Computed values

1. RuO4 adsorbed on Si(111), with one CH3 on each top Si atom, coverage 0.87 per nm², intact: r2SCAN+rVV10 (remark: the gap nearly closes, so it's sensitive to the cell and method; at best metastable, as a reacted form is lower in r2SCAN+rVV10) adsorbate charge state from Bader charge analysis (net charge, electron gain negative) -0.36 e, vacuum level shift ΔE_vac due to adsorption 1.41 eV, absolute Hirshfeld spin moment of the adsorbate 0.35 Bohr magnetons
2. reaction Ti(N(CH3)2)3Cp(g) + 2 SiH3CH3(g) → TiSi2(s) + 7/5 CpH(g) + 3 CH3NCH2(g) + 29/5 H2(g): rev-vdW-DF2 (remark: this method missed its lab check, putting depositions too far uphill) reaction energy (electronic) 5.79 eV, ΔG at 200 °C with each gas at 1 bar 0.47 eV, ΔG at 300 °C with each gas at 1 bar -0.45 eV, ΔG at 400 °C with each gas at 1 bar -1.37 eV
3. reaction Ta((CH3)3CN)* → Ta(CH3C(CH2)(CH3)N)* + H* on N-terminated ε-TaN(10-11): harmonic transition-state theory on r2SCAN+rVV10//rev-vdW-DF2 (remark: the same calculation in rev-vdW-DF2 missed its lab check on barriers) log10 of the forward rate coefficient in s⁻¹ at 200 °C 10.5, log10 of the forward rate coefficient in s⁻¹ at 300 °C 10.9, log10 of the forward rate coefficient in s⁻¹ at 400 °C 11.2, common logarithm of the rate constant of the back reaction in s⁻¹ per site, at 300 °C and unit coverages 1.3
4. amorphous In-Ga oxide (In:Ga = 1:5), Ga atom (bonded to 5 O; 2.82 Å from the defect) at interstitial H (charge -1; as H on metal; nearest metals Ga at 1.7 Å, Ga at 1.8 Å, Ga at 2.3 Å, Ga at 2.8 Å and In at 3.3 Å): HSE06 on r2SCAN geometries (remark: such values missed their lab check; a learned potential made the glass; usually not the lowest form at this charge) ⁷¹Ga QCC (C_Q) -20.5 MHz
5. β-Si3N4 (space group P63/m), Cr on Si's site, charge -2, spin 2, about Cs symmetry, nucleus: Si with 4 N at 1.64 to 1.76 Å, 2.93 Å from the atom with the most spin, mean of 2 alike: HSE06 ∫(ρ↑ − ρ↓) dV over the atom's Voronoi cell 0.029 electrons, s contribution to the site's PAW-sphere spin magnetisation 0.003 electrons, local p-channel spin population (PAW-sphere projection) 0.006 electrons, d-orbital spin population in the atom's PAW sphere 0.006 electrons
6. Rh (space group Fm3̄m), Rh-site P at the (111) ISF: r2SCAN (remark: not checked against measurements; a lower structure may be missing) E_seg at the site nearest the fault plane, negative for binding -0.137 eV
7. the gas-phase dissociative electron attachment e⁻ + SiHF2 → SiHF⁻ + F: ωB97M-V//ωB97X-D3(BJ) (remark: not checked against measurements) thermodynamic energy threshold E_thr at 0 K 4.42 eV
8. isolated Ne⁰–Hf⁰ atom pair, putative electronic ground state: scalar-relativistic r2SCAN E(HOMO) at a distance of 0.25 Å -3.80 eV, E(HOMO) at a distance of 0.3 Å -4.40 eV, E(HOMO) at a distance of 0.35 Å -5.53 eV, E(HOMO) at a distance of 0.4 Å -5.94 eV, E(HOMO) at a distance of 0.45 Å -5.10 eV, E(HOMO) at a distance of 0.5 Å -4.32 eV
9. amorphous HfO₂ film with TiN(001) top and bottom electrodes and 5.2 × 10¹⁴ cm⁻² of extra oxygen, O atom (bonded to 3 Hf at 2.13 to 2.18 Å and 1 La at 3.04 Å; bonded to the added La; 4.8 Å into the amorphous HfO2 from the electrode's outer plane) at La on Hf's site (2.9 Å into the amorphous HfO2 from the electrode's outer plane) in a stack: r2SCAN (remark: one small model of the interface; the stack has a lower, rebuilt form; includes a wider rearrangement of the stack; atoms move off their sites) Bader atomic charge QB(O) in the electronic ground state -1.39 e, screening charge (electrons gained) on the core-hole atom in bands within roughly 1 eV of EF 0.00
10. alpha-quartz SiO₂, Pt substituting for Si, N↑ − N↓ equivalent to 1 μB at q = -1 and 0 μB at q = -2, higher-lying local minimum at q = -2: DD-r2SCAN (remark: such values missed their lab check) reorganisation energy λ for q = -1, starting at the q = -2 equilibrium geometry 1.10 eV, Huang–Rhys factor in charge state -1, starting from the geometry of charge state -2 31, effective harmonic phonon energy of the q = -1 potential energy curve in the -1/-2 configuration coordinate diagram 27 meV, reorganisation energy λ for q = -2, starting at the q = -1 equilibrium geometry 1.16 eV, Huang–Rhys factor in charge state -2, starting from the geometry of charge state -1 31, effective harmonic phonon energy of the q = -2 potential energy curve in the -1/-2 configuration coordinate diagram 30 meV
11. amorphous InGaZnO4, H atom (neighbours Zn at 1.69 Å (which has 4 O), In at 1.85 Å (5 O); nearest O at 2.54 and 2.55 Å) at interstitial H (charge -1; as H on metal; nearest metals Zn at 1.7 Å, In at 1.8 Å, Ga at 2.9 Å, Zn at 3.0 Å and In at 3.2 Å): HSE06 on r2SCAN geometries (remark: such values missed their lab check, which had only other elements; a learned potential made the glass; usually not the lowest form at this charge; includes a lasting rearrangement of the glass) ²H quadrupolar coupling constant (C_Q) 0.077 MHz, ηQ 0.14
12. gas-phase dissociation InCl2(StBu)⁺ → InCl(StBu)⁺ + Cl: ωB97M-V//ωB97X-D3(BJ) (remark: not checked against measurements) dissociation energy at 0 K 1.95 eV
13. fcc Al(111) under a monolayer of hexagonal BN, 111 Å² surface cell: r2SCAN (remark: not checked against measurements) k∥-conserving fraction of electron reflection 1, R_inter (fraction of electrons reflected into another band) 0.03
14. monoclinic ZrO₂, Hg substituting for Zr, net spin moment: 0 μB for charge +2, 1 μB for charge +1: DD-r2SCAN (remark: such values missed their lab check) reorganisation energy λ for q = +2, starting at the q = +1 equilibrium geometry 0.99 eV, Huang–Rhys factor in charge state +2, starting from the geometry of charge state +1 27, effective harmonic phonon energy of the q = +2 potential energy curve in the +2/+1 configuration coordinate diagram 30 meV, reorganisation energy λ for q = +1, starting at the q = +2 equilibrium geometry 1.17 eV, Huang–Rhys factor in charge state +1, starting from the geometry of charge state +2 37, effective harmonic phonon energy of the q = +1 potential energy curve in the +2/+1 configuration coordinate diagram 27 meV
15. the gas-phase silylation TiBr4 + SiHCl3 → Ti(SiCl3)Br3 + HBr: ωB97X-D3(BJ) length of the newly formed H–Br bond in the second product 1.42 Å, BO_Mayer(H–Br) of the new bond in product 2 0.99
16. monoclinic HfO₂ (space group P2₁/c), Al substituting for Hf, net spin moment: 1 μB for charge 0, 0 μB for charge -1: r2SCAN (remark: the same atoms are lower as another defect; such energies were too low in their lab check) vertical emission energy for recombination of a conduction band electron with the defect in charge state 0 3.42 eV